First-principles data

With an independent-particle absorption spectrum (r2SCAN, shifted to HSE06's gap), we obtain for monoclinic Ti2ThO6 (No. 15) (gap: HSE06, wavelength: 589, thickness: 500) a calculated absorption onset relative to the band gap of 0.15 eV, a 589 nm refractive index of 2.24 and an optical anisotropy Δn (589 nm) of 0.138.
With an independent-particle absorption spectrum (r2SCAN, shifted to HSE06's gap), we obtain for monoclinic Bi2Te4O11 (No. 15) (gap: HSE06, wavelength: 589, thickness: 500) a calculated absorption onset relative to the band gap of 0.16 eV, a 589 nm refractive index of 2.23 and an optical anisotropy Δn (589 nm) of 0.237. In experiments on Bi2Te4O11 (chekhovichite, P21), the refractive index is 2.5 (at 589 nm, middle principal value).
Calculations on tetragonal ZrO2 (gap: own, wavelength: 589, thickness: 500) with r2SCAN+rVV10 yield a calculated absorption onset relative to the band gap of 0.11 eV, a calculated Kane energy at the minimum direct band gap of 4.71 eV, a 589 nm refractive index of 2.33 and an optical anisotropy Δn (589 nm) of 0.123. Experiment gives ZrO2 (baddeleyite, P21/c) a size of the birefringence of 0.07 (greatest minus least index). Experiment gives ZrO2 (tetragonal, P42/nmc) a refractive index of 2.05 (film, visible region, approximate).
Calculations on CuAlGeS4 (I-4) (gap: own, wavelength: 193, thickness: 500) with r2SCAN yield a calculated absorption onset relative to the band gap of 0.26 eV, a calculated Kane energy at the minimum direct band gap of 0.17 eV, a 193 nm refractive index of 2.63 and an optical anisotropy Δn (193 nm) of 0.160.
Calculations on orthorhombic InZn2AgSe4 (No. 31) (gap: HSE06, wavelength: 1550, thickness: 500) with an independent-particle absorption spectrum (r2SCAN+rVV10, shifted to HSE06's gap) yield a calculated absorption onset relative to the band gap of 0.08 eV, a 1550 nm refractive index of 2.61 and an optical anisotropy Δn (1550 nm) of 0.034.
With r2SCAN+U, we obtain for Fe7Ti3O15 (P-1) (gap: own, wavelength: 589, thickness: 50) a calculated absorption onset relative to the band gap of 0.08 eV, a calculated Kane energy at the minimum direct band gap of 0.02 eV, a 589 nm refractive index of 2.71 and an optical anisotropy Δn (589 nm) of 0.226.
Calculations on stannite ZnCu2SiTe4 (No. 121) (gap: own, wavelength: 589, thickness: 500) with r2SCAN yield a calculated absorption onset relative to the band gap of 0.18 eV, a calculated Kane energy at the minimum direct band gap of 2.93 eV, a 589 nm refractive index of 3.48 and an optical anisotropy Δn (589 nm) of 0.572.
With r2SCAN, we obtain for Sc2Ge2O7 (Fd-3m) (gap: own, wavelength: 193, thickness: 500) a calculated absorption onset relative to the band gap of 0.12 eV, a calculated Kane energy at the minimum direct band gap of 0.13 eV, a 193 nm refractive index of 2.26 and an optical anisotropy Δn (193 nm) of 0.000. In the lab, Sc2Ge2O7 (C2/m) shows a refractive index of 1.847.